Simulation summary

1. LaAlO3 glass, reaction La-O + H2 → La-H + H-O of one molecule with one La-O bond, one representative site: d(La–O) = 2.68 Å, attacked La neighbors 6 O, leaving O neighbors 1 Al + 3 La, ∠La–O–X = 92°, 100°, 141° from this bond: r2SCAN+rVV10 (remark: not checked against measurements; a learned potential made the glass; other bonds change too; the search is unsure in glasses with a metal) pre-reactive complex energy relative to the separated reactants (free molecule and empty glass) 0.87 eV
2. amorphous In-Ga-Zn oxide (In:Ga:Zn = 1:4:1), O atom (bonded to 2 In, 1 Ga and 1 Zn; 2.88 Å from the defect) at an O vacancy holding one H (charge -1; as H on metal; the missing O was bonded to 2 Ga and 1 Zn; nearest metals Ga at 1.5 Å, Ga at 1.5 Å, Zn at 2.1 Å, Zn at 3.5 Å and Zn at 3.6 Å): LAK on r2SCAN geometries (remark: such values missed their lab check; a learned potential made the glass; metals trap two of the electrons, and in HSE06 such forms are almost never as stable as charge +1) C_Q (e²qQ/h) of ¹⁷O 1.84 MHz
3. monoclinic IGZO (space group P2/m), oxygen self-interstitial next to the oxygen self-interstitial, ordered cations, spin moment of 1 μB in the +1 charge state and 0 μB in the 0 charge state: DD-r2SCAN (remark: one charge is never the lowest (negative U); the pair isn't bound at some charges) (1+/0) level relative to the valence band maximum 1.23 eV, (1+/0) level's depth below the conduction band minimum 2.85 eV
4. dimerized Si(100)-(2×1) with one terminal Si-H bond per dimer atom, etch step (*Si)2(*SiH)SiH + Br(g) → (*Si)2(*SiH)Si• + HBr(g) (Br• taking H), 1.18 nm² slab model: HSE06-D3(BJ)//r2SCAN+rVV10 (remark: not checked against measurements; the product is barely a minimum) desorption energy of the gas-phase product 0.34 eV
5. amorphous In-La oxide (In:La = 5:1): r2SCAN (remark: a learned potential made the glass; not checked against measurements) percentage of O atoms with coordination number 3 15 %, percentage of O atoms with coordination number 4 79 %, percentage of O atoms with coordination number 5 6 %
6. GaSb (F-43m) with Te on 6.25% of the Sb sites (1.1×10²¹ cm⁻³), periodic array of neutral dopants, at the undoped r2SCAN+rVV10 lattice, no spin-orbit coupling: LAK on r2SCAN geometries (remark: not checked against measurements) ΔEV on doping (host-core aligned) -0.124 eV, spectral weight retained by the valence band edge 98 %, Te character at the top of the valence band 3.3 %, dopant-induced CB edge shift (host-core reference) -0.160 eV, spectral weight retained by the conduction band edge 97 %, fraction of the conduction band edge state on tellurium 3.4 %
7. tetragonal P42/nmc HfO2 with Sc and W substituting 12.5% and 6.25% of the cations, respectively, stress-free, Hf26Sc4W2O64 SQS supercell, one configuration: PBEsol (remark: the same calculation in r2SCAN+rVV10 missed its lab check; the tetragonal cell is distorted, and is tetragonal only on average) mean static relative permittivity at constant strain 40.3, smallest principal static relative permittivity, strain-clamped 25.4, intermediate principal value of the clamped static dielectric tensor 44.7, largest principal low-frequency dielectric constant, clamped (fixed strain) 50.8
8. tantalum at the coincidence-lattice interface of rhodium (111) with the titanium-terminated (111) face of TiN, 1 solute per 1.00 nm², 16:13 surface unit cell match, twist angle 13.9°, TiN strain -0.4% and -0.4%: PBEsol (remark: not checked against measurements; an idealized interface, with no sites tried inside the TiN) segregation energy at the most stable site, relative to a substitutional site in bulk Rh (negative = favorable segregation) 0.12 eV
9. monoclinic gallium oxide, substitutional sulfur on the oxygen site next to substitutional lithium on the gallium site, charge -1, spin 1/2, on the Ga site with 4 O at a mean 1.84 Å and the O site with 3 Ga at a mean 1.91 Å, about Cs symmetry, nucleus: O with 3 Ga at 1.83 to 1.95 Å, 2.96 Å from the atom with the most spin, mean of 2 alike: HSE06 (remark: this charge is never the stable one) ¹⁷O A-tensor eigenvalue of smallest magnitude -4.23 MHz, intermediate-magnitude principal value of the ¹⁷O hyperfine tensor -4.55 MHz, largest-magnitude principal value of the ¹⁷O hyperfine tensor -16.5 MHz, core-polarisation term of the isotropic ¹⁷O HFCC 3.03 MHz
10. β-Si3N4(0001) with NH2 at 6.0 × 10¹⁴ cm⁻² and NH at 6.0 × 10¹⁴ cm⁻², reaction Ta-N-H* + Ti(NMe2)4 → Ta-N-Ti(NMe2)3* + HNMe2 (next cycle's ligand exchange; following N-H* + TaCl5 → N-TaCl4* + HCl and then N-TaCl4* + NH3 → N-TaCl3(NH2)* + HCl and then N-TaCl3(NH2)* + NH3 → N-TaCl2(NH2)2* + HCl and then N-TaCl2(NH2)2* + NH3 → N-TaCl(NH2)3* + HCl and then N-TaCl(NH2)3* + NH3 → N-Ta(NH2)4* + HCl; the grafted Ta is bonded to one NH of the surface), lateral cell size 1.50 nm²: HSE06-D3(BJ)//r2SCAN+rVV10 computed band gap of the thin slab before the reaction step (surface states included) 4.10 eV, pre-reaction HOMO level of the slab relative to E_vac -4.96 eV, lowest unoccupied energy level of the starting slab with respect to vacuum -0.86 eV
11. amorphous indium gallium zinc oxide with an atomic ratio of In:Ga:Zn = 3:1:1, Zn atom (bonded to 4 O; 2.38 Å from the defect) at an O vacancy holding two H (charge +2; as one H on metal and a hydroxyl; the missing O was bonded to 3 In and 1 Zn; nearest metals In at 2.1 Å, In at 2.2 Å, Zn at 2.7 Å, In at 2.7 Å and Zn at 2.9 Å): HSE06 on r2SCAN geometries (remark: such values missed their lab check; a learned potential made the glass) zinc-67 quadrupolar coupling C_Q 21.3 MHz
12. the reaction W(C2H5)Cl5* + H* → WCl5* + C2H6* on W(110): harmonic transition-state theory on rev-vdW-DF2 (remark: this method missed its lab check on barriers; only an estimate, as no saddle converged) log10 of the forward rate constant in s⁻¹ at 200 °C, per site at unit coverages 10.9, log10 of the forward rate constant in s⁻¹ at 300 °C, per site at unit coverages 11.1, log10 of the forward rate constant in s⁻¹ at 400 °C, per site at unit coverages 11.1, log10 of the reverse rate constant in s⁻¹ at 300 °C, per site at unit coverages -14.3
13. hydroxylated α-cristobalite SiO2(101) (4.9 OH/nm², single silanols), etch step (*O)3Si(CH3) + H2O(g) → (*O)2Si(CH3)(OH) + *OH (H2O breaking the Si-O back bond), 1.63 nm² slab model: rev-vdW-DF2//r2SCAN+rVV10 (remark: not checked against measurements) adsorption energy E_ads before reaction (negative = exothermic) -0.66 eV
14. rutile TiO2 (space group P42/mnm), Os on Ti's site, net spin 3 μB at charge +1 and 2 μB at charge 0: r2SCAN (remark: depends on the cell's size; the host also self-traps holes; such energies were too low in their lab check) vertical emission energy for radiative hole capture at charge state 0 0.86 eV
15. gaseous NCl2, name: nitrogen dichloride: binary-encounter-Bethe (BEB) theory on G0W0 levels//ωB97X-D3(BJ) (remark: not checked against measurements) Maxwellian electron-impact ionization rate coefficient at Te = 2 eV 1.3e-16 m³/s, Maxwellian electron-impact ionization rate coefficient at Te = 3 eV 1.3e-15 m³/s, Maxwellian electron-impact ionization rate coefficient at Te = 5 eV 9.8e-15 m³/s, Maxwellian electron-impact ionization rate coefficient at Te = 10 eV 5.5e-14 m³/s
16. HCOOH(a) → CHOH(a) + O(a) on Ru(10-15) precovered with 1.2 2,3-dimethylbutadiene/nm², 1.69 nm² cell, dmbd: 2,3-dimethylbutadiene: RPBE//rev-vdW-DF2 (remark: the clean surface was searched harder than the layer; the clean surface's cell may differ in width) ΔEa,app (covered − clean), with gas-phase reference states -0.08 eV
17. cubic copper (space group Fm-3m), vacancy-assisted antimony migration, substitutional on the Cu site, paired with V_Cu: r2SCAN (remark: this method missed its lab check on differences between solutes) intrinsic diffusion activation energy (equilibrium vacancies) 1.62 eV, Q at fixed vacancy concentration 0.46 eV
18. tetragonal vanadium trialuminide (space group I4/mmm), D0₂₂, shear (001)/[010], all other stress components relaxed: r2SCAN (remark: past the first instability in r2SCAN) normal strain εn across the shear plane at γ = 24.5% 4.3 %, normal strain εn across the shear plane at γ = 26.8% 4.9 %, normal strain εn across the shear plane at γ = 28% 5.3 %, normal strain εn across the shear plane at γ = 29.8% 5.9 %
19. dangling bond on a silicon atom with two Si and one O nearest neighbors, in the vicinity of the HfO2/Si(001) interface, 0.4 Å into the Si from interface 1, the upper (001) face of Si against HfO2, total charge 0, reaction: Si• + HF → Si-F + H: r2SCAN+rVV10 (remark: one path at one site in one model; an end point may not be fully relaxed; not checked against measurements) reaction energy from isolated reactants to isolated products -0.32 eV
20. amorphous ZnSnO3, reaction Zn-O + HCl → Zn-Cl + H-O of one molecule with one Zn-O bond, lowest found in a search over such bonds: rev-vdW-DF2 on r2SCAN+rVV10 geometries (remark: the same calculation in r2SCAN+rVV10 missed its lab check on reaction energies; a learned potential made the glass; the search is unsure in glasses with a metal; includes a lasting rearrangement of the glass) energy of the product minus that of the free molecule plus the empty glass -0.16 eV
21. adsorbed Hf(HF)(NH)F on Hf/N-terminated HfN(100): rev-vdW-DF2 (remark: this method missed its lab check; some starts fell apart, so it may be short-lived) formation energy (reference phases: Hf(s), HF(g), NH3(g), H2(g)) -3.84 eV
22. gaseous GaMe(NMe3), name: methyl(trimethylamine)gallium: G0W0@ωB97X-D3(BJ)//ωB97X-D3(BJ) (remark: not checked against measurements) binding energy of the occupied level numbered 2 from the HOMO, degenerate sets counted once 9.5 eV, binding energy of the occupied level numbered 3 from the HOMO, degenerate sets counted once 12.1 eV, binding energy of the occupied level numbered 4 from the HOMO, degenerate sets counted once 12.9 eV, binding energy of the occupied level numbered 5 from the HOMO, degenerate sets counted once 13.5 eV, binding energy of the occupied level numbered 6 from the HOMO, degenerate sets counted once 13.8 eV, binding energy of the occupied level numbered 7 from the HOMO, degenerate sets counted once 14.6 eV
23. homogeneous gas-phase protolytic reaction between GeH4 and HN(CH3)2 producing GeH3N(CH3)2 and H2: transition-state theory with Eckart tunneling on ωB97M-V//ωB97X-D3(BJ) (remark: this method missed its lab check on rates) base-10 logarithm of the limiting high-pressure rate constant k∞ in cm³ molecule⁻¹ s⁻¹ at 100 °C -38.1, base-10 logarithm of the limiting high-pressure rate constant k∞ in cm³ molecule⁻¹ s⁻¹ at 200 °C -33.0, base-10 logarithm of the limiting high-pressure rate constant k∞ in cm³ molecule⁻¹ s⁻¹ at 300 °C -29.5, base-10 logarithm of the limiting high-pressure rate constant k∞ in cm³ molecule⁻¹ s⁻¹ at 400 °C -27.0
24. Mg-doped rocksalt ZnS with 33.3% of the cation sites substituted, stress-free, Zn32Mg16S48 SQS supercell, one configuration: HSE06 on r2SCAN+rVV10 geometries (remark: not checked against measurements) VBM relative to wurtzite, aligned at the anions 0.32 eV, CBM offset from the wurtzite phase with alignment at the anions -1.86 eV
25. cubic aluminum arsenide (space group F-43m), (111)[11-2] shear at a constant hydrostatic pressure of 8 GPa, other stress components relaxed, stress and strain relative to the hydrostatic state: RPBE true shear stress τ at γ = 1.4% 0.44 GPa, true shear stress τ at γ = 3.5% 1.02 GPa, true shear stress τ at γ = 7% 1.88 GPa, true shear stress τ at γ = 10.5% 2.58 GPa, true shear stress τ at γ = 14% 3.12 GPa, true shear stress τ at γ = 17.5% 3.52 GPa
26. encounter complex of the gas-phase protolysis WOF4 + HN(CH3)2 → WO(N(CH3)2)F3 + HF, S = 0: ωB97X-D3(BJ) d(W–F) for the bond broken by the reaction 1.87 Å, Mayer bond index of the W-F bond that the reaction cleaves 0.96, d(H–N) for the bond broken by the reaction 1.02 Å, Mayer bond index of the H-N bond that the reaction cleaves 0.95, distance between the W and N atoms that become bonded in the reaction 2.41 Å, W–N Mayer BO (bond made in the reaction) 0.31
27. near-interface As_Ga in the Al2O3/As-terminated In0.5Ga0.5As(001) system, 5.4 Å into the In0.5Ga0.5As from interface 2, the lower As-terminated (001) face of In0.5Ga0.5As against Al2O3, at a site bonded to 4 As, Fermi level at the VBM of In0.5Ga0.5As, against grey As and α-Ga: HSE06 (remark: one site in one model; not converged with the cell's size; a hybrid's energy for a metal is a doubtful reference; not checked against measurements) formation energy for a defect charge of -2 3.84 eV
28. Si (Fd-3m) with V on 1.56% of the Si sites (7.7×10²⁰ cm⁻³), periodic array of neutral dopants, at the undoped r2SCAN lattice, no spin-orbit coupling: LAK on r2SCAN geometries (remark: not checked against measurements) computed centre of gravity of the majority-spin impurity band in the band gap above the top of the valence band 0.07 eV, computed in-gap impurity band minimum above the VBM (majority spin) 0.00 eV, computed majority-spin in-gap impurity band maximum above the valence band edge 0.15 eV, occupation of the spin-up (majority) impurity band in the bandgap 51 %, percentage vanadium character of the dopant-induced in-gap band in the majority spin channel 86 %, in-gap IB weight on the NN atoms of V (majority spin, ↑) 2 %
29. diamond(111), with one H on each top C atom, after replacing 13.7 H per nm² by Cl, removal of one surface atom as CCl(g), A = 0.88 nm² per surface cell: HSE06//r2SCAN+rVV10 (remark: not checked against measurements; an upper bound; this coverage is unstable against its neighbours, or a lower structure was missed) removal energy at the easiest site found, with any ligands taken from the surface 5.89 eV
30. cubic ruthenium aluminide (space group Pm-3m), substitutional hafnium on the ruthenium site, chemical potentials bounded by the elemental phases or spontaneous vacancy formation, competing compounds not considered: optB86b-vdW on r2SCAN geometries (remark: not checked against measurements) heat of solution of bulk hafnium at the Ru-rich limit 0.31 eV, heat of solution of bulk hafnium at the Al-rich limit -0.95 eV
31. AlAs (space group F-43m) doped with C to 1.4×10²¹ cm⁻³ (6.25% substitution of As), neutral dopants arranged periodically, fixed undoped r2SCAN cell, without spin-orbit interaction: HSE06 on r2SCAN geometries (remark: not checked against measurements) ΔEV on doping (host-core aligned) 0.153 eV, spectral weight retained by the valence band edge 96 %, C character at the top of the valence band 2.8 %, dopant-induced CB edge shift (host-core reference) 0.024 eV, spectral weight retained by the conduction band edge 89 %, fraction of the conduction band edge state on carbon 2.3 %
32. decomposition of ScI2* to ScI* and I* on the Sc/Si-terminated (010) surface of ScSi indexed with c < a < b: rev-vdW-DF2 Sc-I separation at the saddle point for the dissociating bond 5.64 Å, imaginary frequency of the transition state (magnitude, rigid slab) 10 cm-1, Q_ads^TS (Bader, net) -0.63 e, zero-point energy correction to the forward activation energy -0.01 eV